Computed values

Formula	Case	Method	Remark	Shortest Cu-Cu distance in the cluster [Å]	Closest contact with a surface O atom [Å]	Σq_Bader over the cluster atoms [e]	net Hirshfeld spin moment of the cluster [μ_B]	Metal–support adhesion energy of the whole cluster, with the free cluster held in its adsorbed shape (positive if bound) [eV]
a 5-atom Cu cluster on α-cristobalite SiO2(101) with 4.9 single silanols per nm²	lowest heaped or upright form	r²SCAN+rVV10	may include a change of the surface itself	2.29	2.08	0.11	0.7	1.67